Computed values

silicon vacancy (V_Si) in the vicinity of the Si(001)-HfO<sub>2</sub> interface, 0.3 Å into the Si from interface 2, the lower (001) face of Si against HfO2, at a site bonded to 2 O + 2 Si | HSE06 (remark: one site in one model) | total spin magnetisation in charge state -3 1 μ_B | minimum O–O distance across the vacancy (q = -3) 2.67 Å | largest local magnetic moment by Hirshfeld analysis, on Si, charge state -3 0.22 μ_B
O-site F dopant in low-density a-InGaZnO<sub>4</sub> (5.24 g/cc), site-averaged | DD-PBE0 (remark: a learned potential made the glass; not checked against measurements) | Fermi level, counted upwards from the conduction band minimum, at which the ion takes two electrons and parts into a neutral O vacancy and a distant ion (charge +1) -0.05 eV
o-HfO<sub>2</sub> in Pca2<sub>1</sub>, lutetium dopant on a hafnium site, charge 0, spin 1/2, about C1 symmetry, nucleus: Hf with 7 O at 2.03 to 2.24 Å, 2.24 Å from the atom with the most spin | r²SCAN on HSE06 geometries (remark: a lower, rearranged state exists; the defect's images may have set the spin's place; the electron may be partly the host's own) | net spin within the atom's Voronoi cell -0.004 electrons
Cl-terminated Si(100)-(2×1) (one Cl per dimer atom), etch step (*Si)2(*SiCl)SiCl → the surface without it + SiCl2(g) (SiCl2 leaving, with its neighbour's Cl; doped with P; P in place of a subsurface Si, two bonds from the site), 1.18 nm² supercell | HSE06-D3(BJ)//r²SCAN+rVV10 (remark: r2SCAN+rVV10 missed its lab check on barriers; a state is metallic, and so sensitive to the k-mesh; for the first to leave a perfect terrace; for very heavy doping, and the dopant's effect is uncertain by about 0.1 eV; its electronic state is in doubt; the products lie above the transition state; the saddle covers only part of the step) | energy barrier 3.83 eV | max(E<sub>later</sub> − E<sub>earlier</sub>) over all pairs of states on the reaction pathway, desorption included 5.04 eV
cleavage of AlCl3* into AlCl2* and Cl* on the (110) face of Al/Ni-terminated NiAl predosed with 1.2 iPr-amd per square nanometre, 1.64 nm² cell, iPr-amd: N,N'-diisopropylacetamidinate | r²SCAN+rVV10//rev-vdW-DF2 (remark: the same calculation in rev-vdW-DF2 missed its lab check on clean surfaces' barriers; the barrier may be too high, as the path starts above the reactants' lowest state; the clean surface's cell may differ in width) | change in transition-state energy from the clean surface, with both energies relative to the gas 0.17 eV
AlN(0001):NH<sub>2</sub>(0.75 ML)+NH<sub>3</sub>(0.25 ML) on top Al atoms, recoil ejection of NH3 from the surface, NH<sub>3</sub> launched as a whole along the outward normal, its N having 1 bond to surface Al and lying 0.61 Å below the outermost atom, 1.00 nm² surface cell, T = 0 K | PBEsol on r²SCAN geometries (remark: not checked against measurements) | energy cost of removing a neutral NH<sub>3</sub> group with both fragment and surface held rigid 2.43 eV
SiO<sub>2</sub> layer on the 4H-SiC(1-100) surface, O atom (bonded to 1 C at 1.43 Å and 2 Si at 1.76 to 1.78 Å; 2.0 Å from the defect's centre; 0.7 Å into the amorphous SiO2 from the interface) at a Si dangling bond (backed by three C) with added H (charge +1; spin moment 1 μB; 0.5 Å into the amorphous SiO2 from the interface) in a stack | HSE06 ΔSCF (remark: atoms' shifts narrowly missed their lab check; one small model of the interface; the mean of any spin-split line; the defect has rebonded away from its first site) | O 1s core-electron binding energy shift (ΔCEBE), zeroed at the interior average of the amorphous SiO<sub>2</sub> film without the defect 2.86 eV
α-cristobalite SiO<sub>2</sub>(101) surface with 4.9 single silanol groups per nm², C atom (in C8H17FeN2; bonded to 3 H and C; C-C 1.53 Å; one of 4 alike) of the adsorbed product of the step O-H* + Fe(iPr-amd)2 → O-Fe(iPr-amd)* + HiPr-amd (iPr-amd = N,N'-diisopropylacetamidinato), surface coverage 0.61 nm⁻² | PBEsol ΔSCF on r²SCAN+rVV10 geometries (remark: not checked against measurements; the product may have lower forms; less sure, as electrons probably drifted into a level that the hole pulls down) | C 1s chemical shift referenced to the carbon atom bonded to 4 H in the free CH<sub>4</sub> molecule -0.86 eV
ZrCp(NMe2)3 adsorbed on bare Si0.5Ge0.5(100), with buckled dimers (p(2×2)), molecular adsorption, coverage 0.82 nm⁻² | HSE06-D3//r²SCAN+rVV10 (remark: the same calculation in r2SCAN+rVV10 missed its lab check; partly dissociated, with a bond stretched by over 18%; one random arrangement of the alloy) | adsorption energy (negative if bound) -3.41 eV
OH-covered bixbyite Y<sub>2</sub>O<sub>3</sub>(111), bridging OH site density 3.1 per nm², reaction O-H* + SiH3(NiPr2) → O-SiH3* + HNiPr2 (first ligand exchange), surface cell area 1.94 nm² | r²SCAN+rVV10 (remark: this method missed its lab check on barriers; a higher saddle may lie on the way; the path ends above the lowest product, and the step's own rise may be far lower) | max(E<sub>j</sub> − E<sub>i</sub>) over all states i and later states j of the reaction path, including the desorbed state 1.17 eV
t-KNbO<sub>3</sub>(001) (space group P4mm) between Ir-terminated IrAl(001) electrodes in short circuit, film of 16 cation layers, bottom termination NbO<sub>2</sub>, top termination KO, CsCl-structure IrAl electrodes matched to the film lattice, ideal abrupt interfaces, single-domain, P directed away from the bottom interface | r²SCAN+rVV10 (remark: the same calculation in HSE06 missed its lab check; the electrode is strained by up to 6.1%; sensitive to the k-mesh; carriers spilled into the film in r2SCAN+rVV10, so barriers and fields reflect a pinned band edge, not the interface) | n-type Schottky barrier with polarisation pointing away from the interface 0.12 eV | electron SBH at the interface on the head side of the polarization vector -0.31 eV | p-type Schottky barrier with polarisation pointing away from the interface 1.86 eV | hole SBH at the interface on the head side of the polarization vector 2.29 eV
3C-SiC in F-43m, platinum dopant on a silicon site, 3C polytype, charge +1, spin 1/2, about C1 symmetry, nucleus: Pt with 4 C at 2.01 to 2.03 Å, part of the defect and with the most spin | HSE06 | net spin within the atom's Voronoi cell 0.285 electrons | integrated s spin density inside the atomic PAW sphere -0.002 electrons | N<sub>p</sub>↑ − N<sub>p</sub>↓ in the atom's PAW sphere 0.031 electrons | integrated d spin density inside the atomic PAW sphere 0.172 electrons
Ti substituting for Zr at the 180° domain wall on (010) in ferroelectric orthorhombic (Pca2_1) ZrO<sub>2</sub>, tetragonal mode preserved across the wall, polar layers in registry, charge state 0, defect at (0, 0, 0) in the nonpolar parent cell, one defect per 54 Å² of wall, wall motion with O remaining inside its cation tetrahedron | LDA on r²SCAN+rVV10 geometries (remark: not checked against measurements; may be far too low, as this method favours a form midway through the step) | E<sub>b</sub> (wall step through the defect, easier direction) 0.092 eV | harder-direction activation barrier for a domain-wall step across the defect 0.144 eV | total barrier to moving the same area of domain wall with no defect present 0.174 eV
V_P near the interface of pseudomorphic In<sub>0.5</sub>Ga<sub>0.5</sub>P on GaAs(001), In<sub>0.5</sub>Ga<sub>0.5</sub>P side of interface 1, d = 6.3 Å, NN = 2 Ga + 2 In | TASK (remark: one site in one model; a metastable level in HSE06; includes a wider rearrangement of the stack; the same calculation in HSE06 missed its lab check) | energy of the -2/-3 transition level relative to the valence-band edge of GaAs 1.33 eV
a-In-Ga-O (cation ratio In:Ga = 2:1), O atom (bonded to 3 In and 1 Ga; 3.09 Å from the defect) at an O vacancy (charge 0; the missing O was bonded to 4 In; nearest metals In at 1.6 Å, In at 2.2 Å, In at 2.2 Å, In at 2.6 Å and In at 3.6 Å) | HSE06 on r²SCAN geometries (remark: such values missed their lab check; a learned potential made the glass) | ¹⁷O quadrupole coupling constant (C_Q) 3.04 MHz
a Si vacancy with added 3 H near the interface of amorphous SiO2 on amorphous InGaZnO4, 1.8 Å into the amorphous SiO2 from interface 1 | r2SCAN (remark: one site in one model; a metastable level in HSE06; includes a wider rearrangement of the stack; the same calculation in HSE06 missed its lab check) | Fermi level above the amorphous InGaZnO<sub>4</sub> VBM at which charge states +3 and +2 have equal formation energy 0.26 eV | Fermi level above the amorphous InGaZnO<sub>4</sub> VBM at which charge states +1 and 0 have equal formation energy 0.31 eV
zero-bias MIM junction of FE HfO<sub>2</sub>(001) (Pca2_1) with Mo(110) on both sides, 8 cation planes thick, bcc Mo strained to fit the film, abrupt single-domain model, polarization counted from cubic fluorite, with 1/2 O added and 1/2 H added for each outermost cation at its top interface, polarized away from the top interface | RPBE on r²SCAN+rVV10 geometries (remark: not checked against measurements; includes any change in the interface's reconstruction) | stoichiometric-to-hydroxylated interface energy change, referenced to O<sub>2</sub> and H<sub>2</sub> at 0 K, uncorrected -3.68 eV per OH added
bilayer of BiTeBr (Br-Bi-Te from the bottom) on BiTeBr (Te-Bi-Br from the bottom) in AbC BcA stacking, sites labeled bottom to top, uppercase for anions and lowercase for cations | LDA (remark: not checked against measurements) | VBM energy with the top-side vacuum level set to zero -5.797 eV | E<sub>CBM</sub> w.r.t. the vacuum above the top surface -4.356 eV
B segregated to the coincidence interface between Ir(111) and TiN(001), Γ = 1/1.02 atoms/nm², 16:11 interface supercell, twisted by 4.3°, TiN lattice strained 3.6% and 0.3% | PBEsol (remark: the same calculation in r2SCAN missed its lab check; an idealized interface, with no sites tried inside the TiN) | ΔW<sub>sep</sub> per solute atom (Rice-Wang), solute on the TiN fracture surface, negative for embrittlement 3.45 eV
a-In-Zn-O (cation ratio In:Zn = 1:2), O atom (neighbours Zn at 2.02 Å (which has 4 O), Zn at 2.02 Å (4 O), Zn at 2.05 Å (4 O), In at 2.15 Å (5 O); 1.66 Å from the defect) at an O vacancy (charge +2; the missing O was bonded to 1 In and 3 Zn; nearest metals Zn at 1.8 Å, In at 2.5 Å, Zn at 2.5 Å, Zn at 2.6 Å and In at 3.3 Å) | r²SCAN ΔSCF (remark: not checked against measurements; a learned potential made the glass; includes a lasting rearrangement of the glass; without the cell's charged background, about 0.2 eV higher per unit of positive charge) | O 1s BE shift vs. mean O BE of the defect-free film 0.58 eV
gaseous MoO2Br, name: bromodioxomolybdenum | G0W0@ωB97X-D3(BJ)//ωB97X-D3(BJ) (remark: not checked against measurements) | ionization energy of occupied level 1, counted from the highest, degenerate levels grouped 9.6 eV | ionization energy of occupied level 2, counted from the highest, degenerate levels grouped 11.6 eV | ionization energy of occupied level 3, counted from the highest, degenerate levels grouped 12.0 eV | ionization energy of occupied level 4, counted from the highest, degenerate levels grouped 12.3 eV | ionization energy of occupied level 5, counted from the highest, degenerate levels grouped 12.5 eV | ionization energy of occupied level 6, counted from the highest, degenerate levels grouped 13.4 eV
bilayer of BiTeCl (Te-Bi-Cl from the bottom) in AbC BaC stacking, sites labeled bottom to top, uppercase for anions and lowercase for cations | r²SCAN+rVV10 (remark: not checked against measurements) | valence band edge E<sub>v</sub> relative to the upper vacuum level (at fractional position 0.24 along the line from Γ to K) -7.098 eV | layer-resolved VBM weight (layer 1, numbered bottom to top) 6 % | layer-resolved VBM weight (layer 2, numbered bottom to top) 94 % | vacuum-aligned CBM at the Gamma point (top-side vacuum reference) -5.829 eV | projected weight of the lowest-energy conduction band state on layer 1 from the bottom 93 % | projected weight of the lowest-energy conduction band state on layer 2 from the bottom 7 %
bulk solid phase of LaCl<sub>3</sub> in P63/m, etch reaction LaCl3(s) + H(Me2amd)(g) → LaCl2(Me2amd)(g) + HCl(g) (Me2amd = N,N'-dimethylacetamidinate) | HSE06-D3(BJ)//r²SCAN+rVV10 (remark: only r2SCAN+rVV10 has a lab check's verdict) | total reaction energy per atom removed 3.77 eV
tetragonal P42/nmc ZrO<sub>2</sub> with Al substituting 6.25% of the cation sites and H substituting 3.12% of the anion sites, unstressed, disorder represented by a single Zr<sub>30</sub>Al<sub>2</sub>O<sub>62</sub>H<sub>2</sub> quasirandom cell | r²SCAN+rVV10 (remark: this method missed its lab check) | average clamped static dielectric constant 40.4 | lowest principal static dielectric constant at constant strain 18.2 | intermediate principal value of the clamped static dielectric tensor 41.3 | highest principal static relative permittivity at constant strain 61.6
alpha-Al2O3 in R-3c, Rh on Al's site, charge -1, spin 1/2, about C1 symmetry, nucleus: O with 3 Al at 1.82 to 1.99 Å and 1 Rh at 2.07 Å, 2.07 Å from the atom with the most spin | r²SCAN on HSE06 geometries | ¹⁷O NQCC 2.64 MHz | net spin within the atom's Voronoi cell 0.008 electrons
SiH<sub>2</sub>Cl<sub>2</sub>* → SiHCl<sub>2</sub>* + H* on Co/Si-terminated CoSi(100) with 1.9 (Cp) per nm² already adsorbed, 1.56 nm² surface supercell | optB88-vdW//rev-vdW-DF2 (remark: the same calculation in rev-vdW-DF2 missed its lab check on clean surfaces' barriers) | activation barrier relative to the adsorbed reactant 0.29 eV | reverse activation barrier from the separately adsorbed products 0.20 eV | apparent activation energy relative to the gas-phase reactant -1.56 eV
a single Mn adatom on graphene under 1.5% of biaxial tension | rev-vdW-DF2 (remark: the same calculation in r2SCAN+rVV10 missed its lab check on barriers) | ΔE<sub>hop</sub>, easy direction 0.054 eV
the reaction CH3CH2OH* → CH3CH2O* + H* on Ru(0001) precovered with 9.8 CO per nm², 1.02 nm² cell | harmonic transition-state theory on r²SCAN+rVV10//rev-vdW-DF2 (remark: the same calculation in rev-vdW-DF2 missed its lab check on clean surfaces' barriers; the barrier may be too high, as the path starts above the reactants' lowest state; any barrier to entering the layer is left out) | log10 of the unblocked reaction probability per gas-surface encounter at 300 °C (no blocking by the layer) -2.3
niobium-doped In<sub>2</sub>O<sub>3</sub> (Ia-3) containing 4.8×10²⁰ cm⁻³ of substitutional Nb_In (1.56% of that sublattice), periodic supercell, dopant charge state q = 0, site next to 6 O, undoped r2SCAN cell parameters, site point group 2, SOC not included | LAK on r²SCAN geometries (remark: not checked against measurements) | average position of the lowest Nb d state in the conduction band above E<sub>VBM</sub> 3.59 eV | low-energy edge of the lowest niobium d level in the conduction band above the valence-band edge 3.49 eV | maximum energy of the lowest Nb d-derived band within the conduction band above E<sub>VBM</sub> 3.77 eV | fractional occupation of the lowest Nb d level in the CB 0.0 % | localization on Nb of the lowest Nb d level in the CB 65 %
Sc-O cleavage reaction in the wet etch of Sc silicate by aqueous HF<sub>2</sub>⁻ (model cluster Sc(OH)<sub>2</sub>(H<sub>2</sub>O)-OSi(OH)<sub>3</sub>), 3 added explicit waters, c(etchant) = 1 mol/L, via initial addition of the new group to the metal | PBE0-D3(BJ)/SMD//B3LYP-D4 (remark: this method missed its lab check; the change with temperature is unreliable; the metal has fewer neighbors than in many solids, so may react far more easily than its film; the metal may hold too few waters; ωB97M-V's barriers on metals are below measured ones; forms with a further bridge, which can be much lower, were left out) | log10 of the pseudo-first-order Eyring rate constant per bond in s⁻¹ at 80 °C and 1 mol/L etchant 7.0
interstitial H near the Si(001)/Al<sub>2</sub>O<sub>3</sub> interface, 0.5 Å into the amorphous Al2O3 from interface 1, the upper (001) face of Si against Al2O3, bonded to 1 O at charge +1, bonded to 1 Al at charge -1 | HISS (remark: one site in one model; its rebonding leaves an atom further out short of a bond; its depth differs with its charge; the same calculation in HSE06 missed its lab check) | effective correlation energy U (negative for negative-U behavior), charge state 0 -0.09 eV
GaN, complex formed by a nitrogen vacancy and a lithium dopant on a gallium site, Q = 0, S = 1/2, point group ~Cs | PBEsol on HSE06 geometries (remark: this charge is never the stable one) | combined contribution of all gallium atoms to the net spin magnetisation 0.59 electrons | combined contribution of all lithium atoms to the net spin magnetisation 0.05 electrons | combined contribution of all nitrogen atoms to the net spin magnetisation 0.36 electrons